DFT results

r²SCAN-D4//ωB97X-D3(BJ) gives the bimolecular gas-phase abstraction step SiH3 + SiH2Cl2 → SiH3Cl + SiH2Cl an enthalpy change of the reaction at 298 K of 7.4 kJ mol⁻¹.